Computed values

When RhSi (Pnma) is calculated with DFT (r2SCAN) (remark: not checked against measurements), the bulk ballistic conductance per unit area along [010] at 300 K is 0.377 ×10¹⁵ S/m².

We ran B3LYP-D4/C-PCM with no outer waters on [Au(C₃H₄N₂)(OH)] in water (linear, singlet, ligand bound by 1 ring N, protonated at ring N; ligand, in any protonation state: pyrazole) and found that its largest harmonic vibrational wave number ν̃ is 3785 cm-1.

We ran ωB97M-V/SMD//B3LYP-D4 on the third transition state in the aqueous cleavage of the Si-O bond of Si(OSiH3)(OH)2-OSiH3 (a cluster model of SiO2) by water (helped by H2PO4⁻) (3 further explicit waters, etchant at 1 mol/L, associative path; at this point: Si-O breaks and H transfer) and found that its Wiberg bond index of the Si–O bond to the leaving group is 0.43, its IAO charge on the central Si atom is 1.86 e and its partial charge on the leaving oxygen from intrinsic atomic orbital analysis is -0.92 e.

When the separation of W(OH)⁺ into W⁺ and OH fragments in vacuum is calculated with ωB97M-V//ωB97X-D3(BJ) (remark: not checked against measurements), the E_diss at 0 K is 4.73 eV.

When the reaction Hf* + F* + Hacnac(g) → Hf(acnac)* + HF(g) (acnac = 4-iminopent-2-en-2-olate) at a top Hf atom (originally bonded to already come out onto the surface, 6.3 Å from its site, and has 6 F) on fluorinated monoclinic HfO2(-111), with 18.3 F per nm² (in a rebuilt form of the surface, 1.31 nm² cell) is calculated with ωB97M-V//r2SCAN+rVV10 (remark: not checked against measurements; the surface has many rebuilt forms, and lower ones may exist; the surface is metastable, as it has a lower form), the reaction energy of the ligand uptake step is -0.95 eV.

When polar orthorhombic (Pca21) HfO₂ with N on 6.25% of the anion sites and compensating vacancies on 3.12% of the O sites (zero stress, Hf₃₂O₅₈N₄ supercell, single domain, axis 1 ∥ long axis, axis 3 ∥ P (fluorite reference)) is calculated with hybrid DFT (HSE06) (remark: not checked against measurements), the 33 component of the piezoelectric strain tensor d is 0.1 pm/V, the 31 component of the piezoelectric strain tensor d is -1.4 pm/V, the 32 component of the piezoelectric strain tensor d is -1.6 pm/V, the 15 component of the piezoelectric strain tensor d is -1.6 pm/V, the 24 component of the piezoelectric strain tensor d is 9.8 pm/V and the effective d33,f of a film clamped by its substrate, along c is -0.78 pm/V.

When NbAs (I41md) is calculated with PBEsol on rescaled r2SCAN geometries (remark: not checked against measurements), the bulk ballistic conductance per unit area along [010] at 300 K is 0.0543 ×10¹⁵ S/m².

We ran DFT (r2SCAN) on Sb substituting for Ga (Sb_Ga) in CuAu-type InGaAs₂ (In and Ga in alternate (001) planes (the real alloy is mostly random), charge +2, atom: Ga with 4 As at 2.46 to 2.53 Å, 4.2 Å from the defect) and found that its Ga Bader charge q (ground state) is 0.68 e and its change in Ga Bader charge relative to the perfect crystal is 0.00 e.

When F adsorbed on Cu(111) (F coverage 9.9 atoms/nm² (5 per cell), most weakly bound adatom at its most stable site, the rest staying adsorbed) is calculated with rev-vdW-DF2, the lowest of the three F normal-mode frequencies in a rigid host is 161 cm-1, the middle of three vibrational eigenfrequencies with only the F atom free to move is 238 cm-1 and the largest of the three fluorine vibration frequencies in the rigid-lattice approximation is 351 cm-1.

We ran ωB97M-V//ωB97X-D3(BJ) on gaseous FeBr(CO)⁻ (anion of: bromo(carbonyl)iron) (remark: spin-contaminated) and found that its ground-state multiplicity is 3.

We ran r2SCAN-D4/SMD//B3LYP-D4 on H₃PO₄ attack on a SiF₃-OSi(OH)₂F cluster representing SiO₂ with Si–O bond rupture in aqueous medium (3 added explicit waters, c(etchant) = 1 mol/L, associative path instead of the lowest path located) (remark: this method missed its lab check) and found that its overall free-energy barrier ΔG‡ (25 °C, largest climb from the reactants or any earlier minimum) is 47.0 kJ/mol.

When a C atom (in C2H6In; bonded to 3 H and In; one of 2 alike) of reacted InMe3 (split into C2H6In (on F) and CH3 (on Al)) on amorphous Al2O3 with 7.2 F per nm² (coverage 0.90 per nm²) is calculated with r2SCAN ΔSCF on r2SCAN+rVV10 geometries (remark: not checked against measurements; one small patch, and a learned potential made the glass; the surface is metastable, as it has a lower form; other products may be lower), the C 1s BE shift relative to C coordinated to 3 H and one In in trimethylindium (TMI) vapor is 1.66 eV, the initial-state part of the C 1s shift (relative to C bonded to 3 H and In in gaseous InMe3) is 2.22 eV and the final-state (screening) part of the C 1s shift (relative to C bonded to 3 H and In in gaseous InMe3) is -0.56 eV.

When the reaction H(g) → H(surface) on clean surface of amorphous InGaZnO₄ following hydrogen adsorption to a coverage of 3.4 atoms/nm² (cell area 1.16 nm²) is calculated with rev-vdW-DF2//r2SCAN+rVV10 (remark: not checked against measurements; a rebuilt layer, which a real surface needn't reach; one patch of a glass that a learned potential made), the ΔEr averaged over coverage from 0 to this value is -3.27 eV.

We ran DFT (r2SCAN) on an In atom (bonded to 5 O; 3.95 Å from the defect) at interstitial H (charge +1; as a hydroxyl; nearest metals Zn at 2.4 Å, Zn at 2.5 Å, Ga at 2.6 Å, Zn at 2.7 Å and In at 2.7 Å) in amorphous In-Ga-Zn oxide (In:Ga:Zn = 1:3:2) (remark: not checked against measurements; a learned potential made the glass; without the cell's charged background, about 0.2 eV higher per unit of positive charge; with the core hole its sign may differ) and found that its initial-state In 1s binding energy relative to the average for indium in the defect-free film is -0.42 eV and its initial-state chemical shift of the In 1s XPS binding energy from the same atom's defect-free value is 0.15 eV.

When the gas-phase dissociative ionization e⁻ + InH(OEt) → InH + OEt⁺ (rearranged) + 2 e⁻ is calculated with CCSD(T)//ωB97X-D3(BJ) (remark: not checked against measurements), the 0 K thermochemical threshold energy is 8.15 eV.

When the elementary step CH₂CC* + * → CHCC* + H* on Ni(111) is calculated with RPBE//rev-vdW-DF2, the barrier height from the adsorbed reactant to the transition state is 1.07 eV.